First-principles data

Within r²SCAN+D4 with the gap of HSE06, orthorhombic GeS in Pnma (remark: the shortest wavelength that was tried) is found to have a shortest wavelength at which a waveguide's dispersion is anomalous of 805 nm.
Within r2SCAN, a Cu₃Y₂Zn₁₄(123̄2) slab in No. 166 is found to have a surface energy of 1.41 J/m².
ordered Mg₀.₅Cd₂.₅As₂ in No. 59 was studied in r²SCAN+rVV10, where its energy of formation equals -0.26 eV per atom.
CsTlTi4V6O24 in P21 was studied in r²SCAN+U, where its density equals 3.66 g/cm³ and its energy above competing phases equals -6 meV/atom.
Within r²SCAN0, Hf₃K₂O₈ in No. 11 is found to have a net moment of 0.00 μB per atom.
MnSnSr in No. 129 was studied in r2SCAN, where its energy of formation equals -0.54 eV per atom.
LiNO₃ in No. 167 was studied in r²SCAN with the gap of HSE06, with independent particles, where its film's extinction coefficient k at 193 nm equals 0.46 and its film's refractive index n at 193 nm equals 2.44.
As₂CaO₆ in No. 62 (wavelength: 193, thickness: 2000, diameter: 80, bias: 5, gap: HSE06, bands: semilocal) was studied in a photodiode's simulation (drift-diffusion, with HSE06's gap and AMSET on r²SCAN's bands), where its photodiode bandwidth equals 5.89 GHz, its quantum efficiency at 193 nm equals 100 %, its bandwidth-efficiency product equals 5.89 GHz and its saturation current density equals 551.1 A/cm².
Within r2SCAN, a BaNa₂O(110) slab in No. 139 is found to have a work function of 2.12 eV.
The (0001) surface of Hf5Ir3B in P63/mcm was studied in PBEsol, where its work function equals 3.65 eV.
AgMnO₄ in No. 88 was studied in r2SCAN, where its net moment equals 0.00 μB per atom.
CuRbS₄ in No. 15 was studied in r2SCAN, where its density equals 3.04 g/cm³, its energy above competing phases equals 15 meV/atom and its cohesive energy equals 3.25 eV/atom.